DFT results

When Mg4MoRh5 (space group P4/mmm) is calculated with r2SCAN, the G is 67.5 GPa, the E-modulus is 175 GPa, the Poisson's ratio is 0.30, the ρ is 8.03 g/cm^3, the bulk modulus is 146 GPa and the elastic anisotropy index Aᵁ is 1.1. When La2TiIr4Si3 (space group P-4m2) is calculated with r2SCAN, the G is 67.5 GPa, the E-modulus is 179 GPa, the Poisson's ratio is 0.32, the ρ is 10.9 g/cm^3, the bulk modulus is 169 GPa and the elastic anisotropy index Aᵁ is 0.08.